DFT results

crystal; theory; optimal orientation-averaged n-type S²σ from a model fitted to full e-ph matrix elements [μW/(cm K²)]
chalcopyrite-type ZnGeP2; a model fitted to full electron-phonon transport (PBEsol, on bands fitted to HSE06's, with spin-orbit coupling); 33